4H-SiC, complex formed by a H interstitial defect and Mg replacing Si (H_i–Mg_Si), at a cubic (k) Si lattice site, total spin moment 1 μB in the 0 charge state and 0 μB in the -1 charge state / HISS (remark: this method missed its lab check) / (-1/0) charge transition level above the VBM: 0.88 eV / (-1/0) charge transition level below the CBM: 2.80 eV
aluminum nitride AlN, Sr replacing Al (Sr_Al), net magnetization 2 μB (q = +1), 1 μB (q = 0) / r2SCAN meta-GGA (remark: this method missed its lab check) / (0/+1) charge transition level above the VBM: 0.29 eV / (0/+1) charge transition level below the CBM: 4.62 eV
rutile TiO2, Rh replacing Ti (Rh_Ti), net magnetization 3 μB (q = +2), 2 μB (q = +1) / HSE06 hybrid DFT (remark: depends on the cell's size; the host itself traps this carrier about as well) / (+1/+2) charge transition level above the VBM: 0.43 eV / (+1/+2) charge transition level below the CBM: 2.99 eV
magnesium zinc selenide MgZn3Se4 (No. 215), Sr replacing Mg (Sr_Mg), alloy with ordered site occupancies / r2SCAN with HSE06 band edges + a polaron self-interaction correction (remark: may be too deep; a charge may not be stable; the host's gap may be too narrow) / (0/+1) charge transition level above the VBM: 0.06 eV / (0/+1) charge transition level below the CBM: 2.58 eV